At the r2SCAN-D4//ωB97X-D3(BJ) level, InF₃(C₂H₄) → InF₂(C₂H₄) + F (gas phase) (remark: not checked against measurements) shows a bond dissociation energy at 0 K of 4.59 eV.
At the r2SCAN+rVV10 level, Zn on free-standing graphene with a quadruple vacancy formed by removing one C and its three nearest neighbours (at its final position after adsorption) shows a Bader charge of Zn of 0.03 e, a Hirshfeld moment of Zn of 0.01 μB, a net spin moment of 0.99 μB and a shortest Zn-C distance of 3.64 Å.
According to r2SCAN, As-doped wurtzite Al₀.₇₅Sc₀.₂₅N (2.08% anion substitution) (fully relaxed, single Al₃₆Sc₁₂N₄₇As SQS, single domain) (remark: the same calculation in r2SCAN+rVV10 missed its lab check) has a piezoelectric constant d33 of 12.7 pm/V, a piezoelectric constant d31 of -4.7 pm/V, a piezoelectric constant d15 of -2.3 pm/V and a piezoelectric constant d33,f of a clamped film (along c) of 8.23 pm/V.
At the r2SCAN+rVV10 level, a free-standing (010) slab of polar orthorhombic (Pca21) HfO₂ with 6 cation layers (c as the polar axis, uptake of 1 HCl per surface in a 26 Å² cell) (remark: not checked against measurements) shows a surface energy (mean of both faces, relative to the crystal and free HCl at 0 K) of 1.0 J/m2, an energy relative to the bulk monoclinic (P21/c) phase and free HCl at 0 K of 305.4 meV per cation, an energy of the crystal that it was cut from relative to the bulk monoclinic (P21/c) phase of 44.8 meV per cation and an energy change from the bare film (per HCl taken up, negative if favorable) of -2.264 eV.
According to r2SCAN, C trapped at a vacancy in V (Im-3m) (C next to 6 V) (remark: run without spin, though r2SCAN would give the crystal moments) has a Bader charge of C of -1.85 e and a Bader volume of C of 10.6 Å³.
According to r2SCAN+rVV10, wz-AlN with a cation-site In concentration of 33.3% (zero stress, one Al₃₂In₁₆N₄₈ SQS supercell, coherent switching path through the planar layered-hexagonal structure) has a mean travel of the anions relative to the cations of 1.257 Å and an effective charge of an anion over its travel of -2.97 e.
According to HSE06 (relaxed in HSE06), interstitial F in amorphous Ga2O3 (at a site where it rests at charge -1 as a fluoride ion, with F bonded to Ga at 1.96 Å, Ga at 2.24 Å, Fermi level at the conduction band minimum, against ½F2) (remark: a learned potential made the glass; not checked against measurements; one site in one model) has a formation energy (charge -1) of -4.13 eV.
According to CCSD(T)//ωB97X-D3(BJ), the gas-phase ion-pair process e⁻ + S(NH₂)₂ → H₂NS⁺ + NH₂⁻ + e⁻ (remark: not checked against measurements) has a thermochemical threshold energy at 0 K of 10.39 eV.
At the HSE06 on r2SCAN geometries level, an O atom (neighbours Ga at 1.89 Å (which has 3 O), Ga at 1.91 Å (5 O), In at 2.04 Å (6 O); 3.63 Å from the defect) at an O vacancy holding one H (charge 0; as H on metal; the missing O was bonded to 3 Ga; nearest metals Ga at 1.9 Å, Ga at 1.9 Å, Ga at 2.0 Å, Ga at 3.1 Å and Ga at 3.6 Å) in amorphous InGaO_x (In/Ga = 1/5) (remark: not checked against measurements; a learned potential made the glass; this form is never the stable one in HSE06) shows an isotropic ¹⁷O hyperfine coupling of -66.9 MHz, a principal ¹⁷O hyperfine value (smallest in size) of -55.8 MHz, a principal ¹⁷O hyperfine value (middle in size) of -56.7 MHz and a principal ¹⁷O hyperfine value (largest in size) of -88.1 MHz.
At the r2SCAN+rVV10 level, (cyclopentadienyl)tris(dimethylamido)hafnium adsorbed on a full inhibitor layer of (dimethylamino)trimethylsilane (bound by SiMe3(NMe2) → SiC5H14N* + ½ H2; 1.9 per nm²) on bare Ru(0001) surface (surface cell area 1.57 nm²) (remark: not checked against measurements) shows a molecular adsorption energy (negative if bound) of -0.26 eV.
At the harmonic transition-state theory on optB88-vdW//rev-vdW-DF2 level, CH₂CCHCCH₂(ads) → CH₂CCH(ads) + CH₂C(ads) on mixed-terminated (Al/Sc) Al₃Sc(111) (remark: the same calculation in rev-vdW-DF2 missed its lab check on barriers) shows a log10 of the forward rate constant in s⁻¹ (200 °C) of 3.1, a log10 of the forward rate constant in s⁻¹ (300 °C) of 5.0, a log10 of the forward rate constant in s⁻¹ (400 °C) of 6.3 and a log10 of the backward rate constant in s⁻¹ (300 °C, per site at unit coverages) of 4.8.
At the ωB97M-V//ωB97X-D3(BJ) level, gaseous BH(NHMe) (name: hydrido(methylamido)boron) (remark: not checked against measurements) shows an adiabatic ionization energy of 6.50 eV.
At the r2SCAN+rVV10 level, the reaction Si-O + HBr → Si-Br + H-O of one molecule with one Si-O bond in glassy phosphosilicate network of composition Si₃₂P₄O₇₄ with 0.125 P atoms per Si (single reaction site picked for a low TS: breaking bond 1.63 Å, first shell of attacked Si 4 O, first shell of leaving O 2 Si, angle at leaving atom 127°) (remark: not checked against measurements; the glass is a bond-switching model) shows an energy of the molecule beside the bond before it reacts (relative to the free gas and the empty glass) of -0.33 eV.
At the r2SCAN+rVV10 level, layered hexagonal (flat-constrained) GaN anion-doped with O on 6.25% of anion sites and charge-compensated by vacancies on 2.08% of cation sites (no applied stress or strain, modeled with a Ga₄₇N₄₅O₃ cell) shows an effective coordination number of Ga of 3.6, a mean bond length of Ga of 1.937 Å, an effective coordination number of N of 3.5, a mean bond length of N of 1.937 Å, an effective coordination number of O of 2.8 and a mean bond length of O of 1.937 Å.
At the scalar-relativistic Hartree-Fock level, a free pair of neutral sulfur and chlorine atoms (lowest state found, impact parameter b = 0, vs. E_cm) (remark: not checked against measurements) shows a distance of closest approach (at 1000 eV) of 0.435 Å and a distance of closest approach (at 3000 eV) of 0.2707 Å.
According to r2SCAN on r2SCAN+rVV10 geometries, the reaction Y-O + HF → Y-F + H-O of one molecule with one Y-O bond in Y₂Si₂O₇ in the amorphous state (lowest value found among bonds of this type) (remark: the same calculation in r2SCAN+rVV10 missed its lab check on reaction energies; a learned potential made the glass; the search is unsure in glasses with a metal; the attacked bond doesn't fully break) has a reaction energy (from the free gas and the empty glass, negative if favourable) of -2.14 eV.